Computed values

r2SCAN+rVV10 with HSE06 band edges run on fcc Pt(100) on top of rhombohedral LiCoO2(10-14), fit 2 (remark: this method failed a lab check: a barrier's change between two metals on one substrate) finished: electron barrier = 1.95 eV, hole barrier = 2.30 eV
r2SCAN+rVV10 run on F-43m GaSb(110) on Ia-3 Gd2O3(110) finished: work of separation = 0.575 J/m², shortest distance across = 1.87 Å, interface dipole = 1.38 eV
r2SCAN+rVV10 run on orthorhombic Y4C5(100) grown on orthorhombic MoO3(100) (remark: this method failed a lab check: work of separation) finished: work of separation = 2.51 J/m²
r2SCAN+rVV10 run on B2 YAg(111) grown on InSe(0001) (P6_3/mmc), fit 2 finished: shortest distance across = 2.61 Å, interface dipole = -2.77 eV
r2SCAN+rVV10 run on rutile IrO2(100) grown on orthorhombic AlGaN2(100) [wurtzite (11-20)] finished: shortest distance across = 1.51 Å, interface dipole = 1.60 eV
r2SCAN meta-GGA run on amorphous HfO2/AlPd interface (remark: a learned potential made the glass; this method failed a lab check: effective work function on HfO₂) finished: effective work function = 3.86 eV
r2SCAN+rVV10 run on I4/mmm TiAl3(001) on Fm-3m LaH2(110), fit 4 finished: work of separation = 1.90 J/m², shortest distance across = 1.97 Å, contact potential = 2.54 eV
r2SCAN+rVV10 with HSE06 band edges run on orthorhombic ThS2(001) deposited on rhombohedral Al2O3(0001) finished: valence offset (film less substrate) = 3.80 eV, conduction offset (film less substrate) = -2.75 eV
r2SCAN+rVV10 with HSE06 band edges run on cubic CsAu(100) deposited on cubic BaSnO3(100), fit 2 finished: valence offset (film less substrate) = 2.80 eV, conduction offset (film less substrate) = 1.29 eV
r2SCAN meta-GGA run on Mg1 Se4 Zn3(0 0 1) surface (I-42m, tetragonal) finished: surface energy = 0.57 J/m²
r2SCAN meta-GGA run on Ca1 F4 Pb1(1 0 1) surface (P4/mmm, tetragonal) finished: ionization energy = 6.89 eV
r2SCAN+rVV10 run on monolayer GaS on Td-WTe2 finished: unrelaxed work of separation = 0.254 J/m², spacing = 3.27 Å, work function of the contact = 4.73 eV, change of vacuum level on adding the sheet = -0.0180 eV
r2SCAN+rVV10 with HSE06 band edges run on monoclinic Al2O3(100) deposited on cubic BaSnO3(100) finished: valence offset (film less substrate) = -0.256 eV, conduction offset (film less substrate) = 3.80 eV
r2SCAN meta-GGA run on amorphous HfSiO4/InTi interface (remark: a learned potential made the glass) finished: work function of the parted electrode = 3.97 eV, unrelaxed work of separation = 0.760 J/m²
r2SCAN+rVV10 run on orthorhombic CaSO4(100) grown on orthorhombic Ag3PS4(100) finished: work of separation = 0.425 J/m², shortest distance across = 2.49 Å, interface dipole = -0.188 eV
r2SCAN+rVV10 run on Fm-3m Cu(110) on Pnma GdScO3(100) finished: shortest distance across = 1.93 Å, interface dipole = 0.959 eV
r2SCAN+rVV10 with HSE06 band edges run on ε-GaSe(0001) deposited on hexagonal CdS(11-20) finished: valence offset (film less substrate) = 0.950 eV, conduction offset (film less substrate) = 0.539 eV
r2SCAN+rVV10 run on P4/mmm MnIr(101) on Pnma Ca2Sn(100), fit 2 finished: shortest distance across = 2.61 Å, interface dipole = 2.72 eV
r2SCAN with HSE06 band edges run on Zn on InAlP2(110) (remark: this method failed a lab check: a barrier's change between two contacts on one III–V crystal; this method failed a lab check: a barrier's change between two nitrides or other such compounds on Si or Ge) finished: electron barrier = 1.13 eV, hole barrier = 1.10 eV
r2SCAN+rVV10 run on Fd-3m Ge(100) on I4mm Pb2ZrTiO6(110) [perovskite (100)] finished: work of separation = 0.902 J/m², shortest distance across = 1.92 Å, interface dipole = 1.70 eV
r2SCAN+rVV10 run on rhombohedral AlF3(0001) grown on hexagonal MoS2(0001) finished: work of separation = 0.176 J/m², shortest distance across = 2.99 Å, interface dipole = -0.0412 eV
HSE06 with r2SCAN's spin-orbit shift run on monolayer WTeS stacked on monolayer WSe2 finished: calculated lower sheet's gap = 1.72 eV, calculated upper sheet's gap = 1.65 eV
r2SCAN+rVV10 run on rutile CoF2(101) grown on hexagonal BaNiO3(10-10) finished: work of separation = 0.738 J/m², shortest distance across = 2.12 Å, interface dipole = 2.12 eV
r2SCAN+rVV10 run on hexagonal SrAgP(10-10) grown on tetragonal AlInP2(112) [zincblende (110)], fit 2 finished: work of separation = 0.891 J/m², shortest distance across = 2.38 Å, interface dipole = -1.41 eV